Calculated properties

compound & symmetry & case & theory & remark & result \\
\hline
aqueous H$_{2}$O$_{2}$/F⁻ oxidation of the Si-Ge bond in a SiH(GeH$_{3}$)(OH)-GeH$_{3}$ cluster representing SiGe & - & extra explicit H2O: 3, etchant: 1 M and preassociated, oxidation: multistep & LC-ωPBE-D3(BJ)/SMD//B3LYP-D4 & this method missed its lab check & relative Gibbs energy of the pre-reactive complex (25 °C, separated reactants as zero) 9.3 kJ mol⁻¹; first transition-state free energy with respect to infinitely separated reactants (silicon–oxygen bond formation and hydrogen transfer, 25 °C) 64.7 kJ mol⁻¹; relative Gibbs energy of the intermediate adduct (25 °C, separated reactants taken as zero) 52.3 kJ mol⁻¹; ΔG$_{TS2}$ relative to the separated reactants, concerted Ge-O formation, Si-Ge and O-O scission and 2 H transfers, 25 °C 88.3 kJ mol⁻¹; ΔG of the product complex vs. separated reactants (25 °C) -440.3 kJ mol⁻¹ \\
Sb-doped InAs (F-43m, 5.6×10²⁰ cm⁻³, 3.12% of As sites substituted) & - & neutral dopants in a periodic supercell, lattice constants fixed at the undoped r2SCAN+rVV10 values, without SOC & HSE06 on r2SCAN geometries & not checked against measurements & valence-band shift ΔE$_{v}$ relative to the undoped crystal, aligned at the host cores 0.034 eV; Bloch spectral weight of the VB edge 98 %; antimony character of the valence band edge 5.9 %; change in CBM energy due to doping, with the host atom cores as reference 0.045 eV; band-unfolding weight of the CBM state 99 %; Sb contribution to the conduction band minimum 1.2 % \\
reaction Al(C2H5)3* → Al(C2H5)2* + C2H5* on Al/Ni-terminated NiAl(110) precovered with 2.4 dmap per nm² & - & 1.64 nm² cell, dmap: 1-dimethylamino-2-propoxide & harmonic transition-state theory on RPBE//rev-vdW-DF2 & it may split as it lands; the layer has a lower arrangement that the search missed; the saddle has no imaginary mode on a rigid slab; may be too fast, as any rise to the separated fragments isn't counted; the reactant is unbound in this method, so this means little & log10 k$_{f}$(200 °C) in s⁻¹ -6.6; log10 k$_{f}$(300 °C) in s⁻¹ -3.9; log10 k$_{f}$(400 °C) in s⁻¹ -2.0 \\
wurtzite AlN with Si on 4.17% of the cation sites and C on 4.17% of the anion sites & - & stress-free, one quasi-random Al46Si2C2N46 cell, uniform polarization reversal through the layered hexagonal structure & DFT (PBEsol) & the same calculation in r2SCAN+rVV10 missed its lab check; real films switch at far lower fields & homogeneous-switching coercive field from the path's steepest slope, forward 27.8 MV/cm; ideal coercive field from the steepest point of the switching energy profile, backward 28.1 MV/cm \\
InF$_{3}$ (bulk) & R-3c & etch reaction InF3(s) + THF(g) → InF3(THF)(g) & HSE06-D3(BJ)//r2SCAN+rVV10 & only r2SCAN+rVV10 has a lab check's verdict & overall energy of reaction per atom etched 2.04 eV \\
amorphous oxide of In and Zn in the atomic ratio 1:5 & - & O atom (bonded to 2 In and 2 Zn; 2.95 Å from the defect) at an O vacancy (charge 0; the missing O was bonded to 4 Zn; nearest metals Zn at 1.6 Å, Zn at 1.7 Å, Zn at 1.8 Å, Zn at 2.5 Å and In at 3.0 Å) & DFT (r2SCAN) & not checked against measurements; a learned potential made the glass; it may ionize in a larger cell; with the core hole its sign may differ & initial-state ΔBE(O 1s) vs. the O mean in the defect-free film 0.08 eV; change in the atom's initial-state O 1s binding energy on introducing the defect 0.12 eV \\
amorphous oxide of In and Zn in the atomic ratio 2:1 & - & O atom (bonded to 2 In and 2 Zn; 2.56 Å from the defect) at an O vacancy holding one H (charge +1; as H on metal; the missing O was bonded to 4 In; nearest metals In at 2.1 Å, In at 2.2 Å, In at 2.4 Å, In at 2.8 Å and Zn at 3.7 Å) & DFT (r2SCAN) & not checked against measurements; a learned potential made the glass; the structure isn't a minimum in HSE06; without the cell's charged background, about 0.2 eV higher per unit of positive charge; with the core hole its sign may differ & initial-state ΔBE(O 1s) vs. the O mean in the defect-free film 0.09 eV; change in the atom's initial-state O 1s binding energy on introducing the defect 0.36 eV \\
niobium monoarsenide (NbAs) & I4$_{1}$md & free-standing (001) slab, 4.12 nm thick,, 28 atomic planes, different top and bottom terminations (top: Nb), 300 K, current flow in the better-conducting in-plane ⟨100⟩ direction & RPBE on rescaled r2SCAN geometries & not checked against measurements & ballistic conductance per unit width at E − E$_{F}$ = -0.2 eV 15.0 G₀/nm; ballistic conductance per unit width at E − E$_{F}$ = -0.1 eV 11.6 G₀/nm; ballistic conductance per unit width at E − E$_{F}$ = +0.1 eV 7.22 G₀/nm; ballistic conductance per unit width at E − E$_{F}$ = +0.2 eV 8.98 G₀/nm \\
hydroxylated monoclinic ZrO2(-111), with 4.5 bridging OH per nm² & - & ordered monolayer of the silanetriol C4H12O3Si (O-H* + R-Si(OH)3 → O-Si(OH)2R* + H2O, R = butyl), 4.51 molecules per nm², 2 per cell & rev-vdW-DF2 & the silanes aren't cross-linked; includes a rearrangement of the surface & number of gauche dihedrals in the tail chains 0 per cell; ⟨N$_{bonds}$⟩ (molecule–surface) 2 per molecule; avg. bond length, adsorbate Si to substrate O 1.64 Å; avg. bond length, adsorbate O to substrate Zr 2.48 Å \\
bare m-HfO$_{2}$(001) surface & - & N atom (in C4H13N2Si; bonded to 2 C and Si) of reacted SiH(NMe2)3 (split into C4H13N2Si (on Hf and O) and C2H6N (on Hf)), adsorbate coverage of 0.95 per nm² & HSE06 ΔSCF on r2SCAN+rVV10 geometries & not checked against measurements; the surface is metastable, as it has a lower form; other products may be lower & N 1s core-electron binding energy shift (ΔCEBE) from N attached to 2 C and one Si in gaseous (Me2N)3SiH 0.27 eV \\
4H-carborundum & - & Zn$_{\mathrm{Si}}$ defect, Si h site, spin polarization 2 μB at q=0, 1 μB at q=-1, metastable at q=0 and q=-1 & DFT (r2SCAN) & the spin is unsure; such values missed their lab check & PL band width W(0 K) for electron capture by the 0 state 0.26 eV \\
cleavage of adsorbed CH$_{3}$CH$_{2}$OH to adsorbed CH$_{3}$CHOH plus adsorbed H on Mo(110) precovered to 1.1 PhMe per nm² & - & lateral cell area: 1.75 nm² & harmonic transition-state theory on rev-vdW-DF2 & this method missed its lab check on clean surfaces' barriers & log10 k$_{f}$(200 °C) in s⁻¹ 6.6; log10 k$_{f}$(300 °C) in s⁻¹ 7.6; log10 k$_{f}$(400 °C) in s⁻¹ 8.3; log10 of the backward rate constant in site⁻¹ s⁻¹ at 300 °C and unit coverages 2.8 \\
clean AlN(10$\bar{1}$0) surface & - & O atom (in C12H10Co2O6; bonded to C; 2.8 Å above the adsorbate-free surface's top heavy atom) of reacted dicobalt hexacarbonyl tert-butylacetylene (rearranged), adsorbate coverage of 0.59 per nm² & r2SCAN ΔSCF on r2SCAN+rVV10 geometries & not checked against measurements; other products may be lower; less sure, as electrons probably drifted into a level that the hole pulls down & core-level O 1s binding-energy shift (relative to O bonded to C in gaseous CCTBA) -1.27 eV; final-state (screening) part of the O 1s shift (relative to O bonded to C in gaseous CCTBA) -1.25 eV \\
pristine Si(100) in the p(2×2) asymmetric-dimer structure & - & band of the umbrella of CH3 bonded to Si (3 modes per cell) at the reacting site after the step SiMe3(NMe2) → SiMe3* + NMe2*, A$_{cell}$ = 1.2 nm² & rev-vdW-DF2 & not checked against measurements; the product may have lower forms & IR intensity per cell with the field normal to the surface 5.5 km/mol \\
clean (10$\bar{1}$0) surface of InN & - & neutral Ca atom on In's site, lateral cell area of 1.61 nm² & r2SCAN+rVV10 & this method missed its lab check; may include the trapping of the dopant's carrier & segregation energy from the sixth atomic layer to the top atomic layer, negative if favourable -1.66 eV; 6th-to-2nd-layer segregation energy, negative when segregation is favoured -0.18 eV; total-energy difference E$_{3rd}$ layer − E$_{6th}$ layer -0.34 eV; ΔE(6→4), negative when favorable -0.17 eV \\
GaAs & F-43m & P on As's site at the As core of the 30° Shockley partial, Burgers vector 1/6⟨112⟩, line along ⟨110⟩, glide plane (111), core structure: glide set, with its core atoms paired along the line, one defect per 16.0 Å of line & HSE06 on r2SCAN geometries & the same calculation in r2SCAN missed its lab check in Si & binding energy to the dislocation (positive = attractive) at a Fermi level 0.12 eV above the VBM 0.11 eV; binding energy to the dislocation (positive = attractive) at a Fermi level 0.93 eV above the VBM 0.11 eV \\
pristine RuAl(110) & - & ordered monolayer of the phosphonic acid C6H6F9O3P (R-PO(OH)2 → RPO3H* + ½ H2, R = 1H,1H,2H,2H-perfluorohexyl) & BEEF-vdW on rev-vdW-DF2 geometries & not checked against measurements; r2SCAN+rVV10's magnetism here may be an artefact; a small difference, which magnifies errors & ΔE$_{rxn}$ per additional molecule for a coverage change from 2.28 to 2.66 nm⁻² (exothermic if negative) -2.5 eV; ΔE$_{rxn}$ per additional molecule for a coverage change from 2.66 to 3.19 nm⁻² (exothermic if negative) -2.2 eV \\
Al segregated to the coincidence interface between Ir(111) and TiN(001) & - & 1 solute per 1.02 nm², 16:11 surface unit cell match, twist angle 4.3°, TiN strain 3.6% and 0.3% & DFT (r2SCAN) & this method missed its lab check; an idealized interface, with no sites tried inside the TiN & Rice-Wang change in work of separation per solute atom, solute on the TiN fracture surface (negative if embrittling) 2.77 eV; solute-induced change in the work of separation per unit area, with the solute left on the TiN fracture surface 0.43 J m-2 \\
gas-phase dissociation Zr(SMe)4⁺ → Zr(SMe)3 + SMe⁺ (rearranged) & - & - & ωB97M-V//ωB97X-D3(BJ) & not checked against measurements & dissociation energy at 0 K 3.37 eV \\
Cl/Ge(001)-(2×1) & - & reaction SiH2Cl2(g) + Cl* → H* + SiHCl3(g) (exchange with a surface group; the two bonds swap partners) at a surface Ge atom, lateral cell area of 2.56 nm² & rev-vdW-DF2//r2SCAN+rVV10 & not checked against measurements & surface reaction barrier from the adsorbed reactant, E$_{act}$ 1.25 eV; transition state energy with respect to the isolated reactants 1.03 eV; reverse barrier height with respect to the products in their adsorbed state 1.35 eV; max(E$_{j}$ − E$_{i}$) over all states i and later states j of the reaction path, including the desorbed state 1.25 eV \\
wurtzite gallium(III) nitride & P6$_{3}$mc & (Cd$_{\mathrm{Ga}}$ + In$_{\mathrm{Ga}}$) complex, charge +1, spin 1, about C1 symmetry, nucleus: Cd with 4 N at 2.11 to 2.20 Å, part of the defect, 2.19 Å from the atom with the most spin & DD-PBE0 on HSE06 geometries & - & Voronoi atomic spin population ρ 0.071 electrons \\
ruthenium monosilicide (RuSi) & Pm$\bar{3}$m & vacancy-mediated migration of Sn, starting from Sn_Ru + V_Ru, lowest-energy pair with Sn moved to the Si site & RPBE on r2SCAN geometries & the same calculation in r2SCAN missed its lab check; may not be converged with the cell's size; an upper bound & E$_{a}$ for diffusion at constant c$_{v}$ 2.53 eV \\
ZnInGaO4 & R3m & Li on Zn's site, ordered model, charge -1 & r2SCAN + T-matrix & not checked against measurements; the defect's scattering is probably a little low; a charged defect's resonance can depend on the cell's size; the real, disordered material conducts heat much less well & lowest resonant phonon-scattering frequency, sharp or broad, from the scattering phase shifts 4.9 THz \\
magnesia (MgO) & Fm$\bar{3}$m & (Na$_{\mathrm{Mg}}$ + V$_{\mathrm{Mg}}$) complex, charge +1, spin 2, about C2v symmetry, nucleus: O with 6 Mg at 2.07 to 2.14 Å, 5.01 Å from the atom with the most spin, mean of 4 alike & hybrid DFT (HSE06) & - & PAW-sphere p spin population of the atom 0.028 electrons \\